{"formula": "Nb2MnRh9", "sg": "P4/mmm", "xc": "r²SCAN", "density of electronic states at εF [per eV per atom]": 0.73}
{"formula": "Mn3O5", "sg": "P-1", "xc": "r2SCAN+U", "density of electronic states at εF [per eV per atom]": 0.24}